DFT results

| compound | space group | system | method | remark | result |
|---|---|---|---|---|---|
| amorphous InGaZnO4 bearing 6.9 OH groups per square nanometer | - | N atom (in C3H10NOSn; bonded to 2 C and Sn, and to Ga of the surface) of the adsorbed product of the step O-SnMe(NMe2)2* + H2O → O-SnMe(NMe2)(OH)* + HNMe2 (earlier: SnMe(NMe2)3 binds at O-H and loses NMe2 as HNMe2), adsorbed at an areal density of 0.86/nm² | HSE06 ΔSCF on r2SCAN+rVV10 geometries | not checked against measurements; one small patch, and a learned potential made the glass; the surface is metastable, as it has a lower form; the product may have lower forms | core-level N 1s binding-energy shift (relative to N bonded to 2 C and Sn in gaseous SnMe(NMe2)3) 0.74 eV |
| sphalerite (SZn) | - | Ni(Zn) defect, lowest-energy configuration for each charge state | r²SCAN | not checked against measurements | lowest principal value of the defect elastic dipole, q = -1, Fermi energy at the valence-band maximum (expansion positive) -4.5 eV; median eigenvalue of Pij for q = -1 and EF = Ev (positive = lattice expansion) -2.1 eV; P_max(q = -1, EF = E_VBM), largest eigenvalue of the elastic dipole tensor (positive = expansion) -2.1 eV |
| a-HfO2 slab with a surface OH concentration of 6.7 per nm² | - | reaction O-H* + HfCp(NMe2)3 → O-Hf(C5H5)(NMe2)2* + HNMe2 (first ligand exchange), calculated in a cell of 1.19 square nanometers | r2SCAN+rVV10 | includes a rearrangement of the surface; one patch of a glass that a learned potential made | ΔZPE_ads (pre-reaction state) 0.10 eV |
| Ge(110), with one F on each top Ge atom | - | etch step (*Ge)(*GeF)GeF2 + Br(g) → (*Ge)GeBrF2 + *GeF• (Br• breaking the Ge-Ge chain bond; once the site has reacted with 1 F2), 1.36 nm² cell | r2SCAN+rVV10 | without the halogen atom's spin-orbit coupling | difference in zero-point vibrational energy between the product and the separated reactants 0.01 eV |
| bare rutile TiO2(110) | - | band of the Mo-O stretch of O bonded to Mo and Ti (mixed with the symmetric Mo-O stretch of O bonded to Mo and two Ti; one mode per cell) at the reacting site after the step MoO2Cl2 → MoO2Cl* + Cl*, 1.1 nm² cell | r2SCAN+rVV10 | such values missed their lab check in r2SCAN+rVV10; the product may have lower forms | harmonic vibrational frequency 770 cm⁻¹ |
| monoclinic O2Zr | #14 | Ca(Zr)-Cl(O) complex, charge -2, spin 1/2, on the O site with 3 Zr at a mean 2.09 Å, about C1 symmetry, nucleus: Zr with 6 O at 2.05 to 2.29 Å and 1 Cl at 2.47 Å, with the most spin | PBEsol on HSE06 geometries | hardly checked against measurements for such a metal; the orbital term is left out, and may be large; the isotropic part lacks core polarization | axial hyperfine parameter b of ⁹¹Zr (defined by A∥ = a + 2b) -8.77 MHz |
| outward hopping of O atoms at the stepped (211) facet of Rh | - | surface coverage of 9.9 O atoms per nm², 7 per supercell, most weakly adsorbed atom going from its most favorable site no deeper than 2.15 Å to its most favorable surface site, the rest left on the surface | BEEF-vdW + harmonic transition-state theory on rescaled rev-vdW-DF2 geometries and vibrations | not checked against measurements; metastable, as a structure with another adatom moved lies lower; rough, as the saddle is mainly a motion of other atoms; the saddle leads to a state with another adatom moved; almost no barrier, so only a formal rate | decadic logarithm of the 200 °C rate coefficient in s⁻¹ 13.0; decadic logarithm of the 300 °C rate coefficient in s⁻¹ 13.0; decadic logarithm of the 400 °C rate coefficient in s⁻¹ 13.1 |
| pre-reaction complex of the gas-phase ligand exchange IrF6 + Ga(CH3)3 → Ir(CH3)F5 + Ga(CH3)2F | - | quartet state | ωB97X-D3(BJ) | - | Ir–F distance (bond broken in the reaction) 2.01 Å; MBO(Ir–F) for the bond broken during the reaction 0.42; Ga–C distance (bond broken in the reaction) 2.40 Å; MBO(Ga–C) for the bond broken during the reaction 0.43; d(Ir–C) for the bond formed by the reaction 3.96 Å; Mayer bond order of the Ir–C bond formed in the reaction 0.00 |
| unfunctionalized AlN(10-10) | - | ordered monolayer of the phosphonic acid C12H11O3P (R-PO(OH)2 → RPO3H* + H*, R = biphenyl-4-yl, H* on a surface anion), Γ = 4.32 molecules nm⁻², 2/cell | BEEF-vdW on rev-vdW-DF2 geometries | this kind of calculation missed its lab check; such changes were mostly too negative; protons moved, so the layer isn't quite the equation's product; the molecules pull a cation off the surface, and may etch it | coating-induced vacuum level shift without band bending -1.33 eV |
| amorphous InGaZnO_x (In/Ga/Zn molar ratio 2/3/1) | - | O atom (bonded to 1 In and 2 Ga at 1.85 to 2.21 Å), non-defective cell, melt-quench realization 8 | r²SCAN | such values missed their lab check; a learned potential made the glass | electric quadrupole coupling constant C_Q of the O-17 nucleus 4.01 MHz; EFG asymmetry parameter η 0.85 |
| N2TaTi | #141 | F bound to the Ta vacancy, F next to 6 N, 2 Ta and 1 Ti, with one Ti shifted from its own site onto an Ta site | r²SCAN | the real crystal is probably full of vacancies, unlike this ideal one | Bader charge on F -0.73 e; QTAIM atomic basin volume of F 8.6 Å³ |
| Ni3Si | #221 | Re dissolved, chemical-potential range limited by precipitation of the pure elements or by vacancies forming spontaneously, without other compounds as competing phases | RPBE on r2SCAN geometries | not checked against measurements | activation energy for interstitial diffusion at equilibrium under Ni-rich conditions, referenced to the most stable site 5.02 eV; activation energy for interstitial diffusion at equilibrium under Si-rich conditions, referenced to the most stable site 4.59 eV |